Computed values

- Ir(100) surface carrying 13.6 adsorbed chlorine atoms per nm², with no termination before adsorption, in-plane supercell area: 1.18 nm2: r2SCAN+rVV10 (remark: a rebuilt layer, which a real surface needn't reach) number of broken back bonds in the cell 16
- initially bare, fully dehydroxylated (siloxane-bridged) α-quartz SiO₂(0001) after loss of 1.4 O/nm² and uptake of 2 Cl per O lost, in-plane supercell area: 1.44 nm2: r2SCAN+rVV10 (remark: a rebuilt layer, which a real surface needn't reach) number of broken back bonds in the cell 7
- Rh(100) surface carrying 27.9 adsorbed hydrogen atoms per nm², with no termination before adsorption, in-plane supercell area: 1.15 nm2: r2SCAN+rVV10 (remark: its electronic state is in doubt; r2SCAN+rVV10's magnetism here may be an artefact) number of broken back bonds in the cell 0
- Cu(111) surface carrying 18.2 adsorbed bromine atoms per nm², with no termination before adsorption, in-plane supercell area: 0.66 nm2: r2SCAN+rVV10 (remark: a lower structure may exist; a rebuilt layer, which a real surface needn't reach) number of broken back bonds in the cell 38